r²SCAN+D3(BJ) run on Zn2PBr (P3m1), sheet, 4L (remark: doubtful) finished: ionization energy = 3.85 eV
PBE+D3(BJ) run on Hf3Zr2S10 (C2/m) finished: mean spacing of the layers = 5.737 Å
DFT-PBEsol run on CdZn3S4 (P3m1), neutral v_S defect (site 1 of 4), periodic cell with 32 atoms finished: mean outward shift of the defect site's first shell of neighbours = -0.193 Å, largest shift of a host atom = 0.653 Å
DFT-PBEsol run on WRu3O8 (P2/m) (remark: doubtful: it includes the strain energy of another functional's geometry) finished: formation energy = -1.34 eV/atom
DFT-r2SCAN run on TiWRuCu (110) (P4mm), t_film = 8.8 Å finished: density of states within about 0.2 eV of the Fermi level = 0.816 states/eV per atom
DFT-r2SCAN run on NbW2CN2 (P-6m2), Ta_W defect, -2.4% biaxial strain in the (0001) plane (indexed on the ordered cell), 1 in 8 (remark: doubtful: it includes the strain energy of another functional's geometry) finished: substitution energy = -1.59 eV
PBEsol+D3(BJ) run on gray As (R-3m), sheet, 1 monolayer finished: cleavage energy = 1.00 J/m2
DFT-HSE06 run on InGaP2 (11-20) (P3m1), t_film = 8.1 Å finished: ionization energy = 5.84 eV
HSE06@PBE run on GeSi2 (010) (Imm2), slab thickness 17.7 Å, H-passivated finished: electron affinity = 3.49 eV
DFT-PBEsol run on Li4SiGeO6 (Cm) finished: density = 3.038 g/cm³, mean distance to the nearest neighbour = 1.757 Å, lattice constant a = 5.424 Å, lattice constant b = 9.504 Å, lattice constant c = 4.759 Å, β of the conventional cell = 90.18 °
DFT-PBEsol run on CrFeO3 (R32) finished: largest spin moment on one atom = 3.503 μB
DFT-PBEsol run on Co2NiGe (Fm-3m), (110) surface, 4.0 Å film finished: spin polarisation near the Fermi level = -59.03 %, largest spin moment on one atom = 1.253 μB
r²SCAN+rVV10 run on HfTaNbC3 (Imm2) finished: density of states within about 0.2 eV of the Fermi level = 0.277 states/eV per atom
DFT-PBEsol run on ilmenite CdTiO3 (R-3) finished: mean electronic relative permittivity = 5.767, long-wavelength refractive index (mean over directions) = 2.401, birefringence (extraordinary less ordinary index) = -0.160
r²SCAN+D3(BJ) run on InGaSeTe (R3m) finished: mean electron effective mass = 0.12 m_e
rev-vdW-DF2 run on GeBi2Te4 (R3m), sheet, 1 monolayer (remark: doubtful) finished: electron affinity = 5.04 eV
PET-OMAD-S (machine-learned potential) run on Pt2GeSi (Pmn21) finished: shear modulus (Hill average) = 59.35 GPa, Young's modulus (Hill average) = 160.0 GPa
DFT-PBEsol run on CaF2-type NiSi2 (111), t_film = 9.3 Å finished: work function = 4.54 eV; vs expt.: NiSi2 (Fm-3m): work function 5.03 eV
PET-MAD-S 1.6 (machine-learned potential) run on HfTiS4 (Cmmm) finished: volume = 21.0 Å³/atom
MACE-MPA-0 (machine-learned potential) run on h-ZrRuP (P-62m) finished: volume = 15.4 Å³/atom
DFT-PBE run on CoCu (001) (P2/m), t_film = 22.3 Å finished: work function = 4.88 eV
DFT-PBE run on rock-salt PbSe (001), t_film = 9.3 Å finished: electron affinity = 3.72 eV; vs expt.: PbSe (Fm-3m): electron affinity 4.2 eV
DFT-r2SCAN run on Sr2CaReS6 (I4/m) (remark: doubtful: it includes the strain energy of another functional's geometry) finished: formation energy = -1.36 eV/atom
DFT-PBE run on BaHfSbBi (R3m), neutral v_Sb defect, periodic cell with 28 atoms finished: density of states within about 0.4 eV of the Fermi level = 0.406 states/eV per atom
rev-vdW-DF2 run on W2SSe3 (P3m1), neutral S_Se defect (site 2 of 3), 24 atoms per supercell, pure elements as reference finished: formation energy = -0.62 eV
DFT-PBEsol run on BaSrSi4 (P2/m), La_Ba defect, 1 out of 4 finished: lattice constant a = 4.969 Å, lattice constant b = 4.008 Å, lattice constant c = 6.968 Å, mean distance from the doped site to its 6 nearest neighbours = 3.142 Å, change in volume per atom = -2.866 %
mBJ run on Mg3ZnO4 (R-3m), N substituting for O (next to 3 Mg and 3 Zn), 1 in 16 finished: net spin moment of the cell = 1 μB, largest spin moment on one atom = 0.531 μB
r²SCAN+SOC run on InGaPSb (R3m) finished: density of states within about 0.2 eV of the Fermi level = 0.105 states/eV per atom
DFT-PBEsol run on In2VPO8 (Amm2) (remark: doubtful) finished: hole mass (harmonic mean over directions) = 1.683 m_e
DFT-PBE run on TiVO4 (100) (I-4m2), t_film = 7.5 Å finished: density of states within about 0.2 eV of the Fermi level = 0.351 states/eV per atom, spin polarisation near the Fermi level = 74.88 %, largest spin moment on one atom = 1.044 μB
DFT-PBEsol run on ZrTiC (11-20) (R3m), t_film = 4.8 Å finished: work function = 3.22 eV
DFT-PBE run on TaN (P63/mmc), neutral v_Ta defect, nitrogen-rich, 36 atoms/cell finished: formation energy = -1.17 eV